Calculated properties

[DD-PBE0 on HSE06 geometries] α-quartz silica (space group #154), O vacancy defect adjacent to C replacing Si (VO–CSi), charge +1, spin 1/2, about C1 symmetry, nucleus: O with 1 C at 1.28 Å and 1 Si at 1.71 Å, 4.05 Å from the atom with the most spin (remark: this charge is never the stable one): isotropic ¹⁷O HFCC = -3.29 MHz, A_dip(¹⁷O) (A∥ = A_iso + 2A_dip) = -0.49 MHz, quadrupolar coupling constant χ of oxygen-17 = -9.45 MHz, atomic spin population (Voronoi partitioning) = 0.008 electrons
[DD-PBE0 on HSE06 geometries] monoclinic hafnium oxide (space group #14), Si replacing Hf adjacent to C replacing O (SiHf–CO), charge +3, spin 1/2, on the O site with 3 Hf at a mean 2.08 Å, about C1 symmetry, nucleus: O with 1 Si at 1.75 Å and 3 Hf at 2.20 to 2.42 Å, 2.62 Å from the atom with the most spin: isotropic ¹⁷O HFCC = -7.50 MHz, A_dip(¹⁷O) (A∥ = A_iso + 2A_dip) = -2.87 MHz, quadrupolar coupling constant χ of oxygen-17 = -2.63 MHz, atomic spin population (Voronoi partitioning) = 0.017 electrons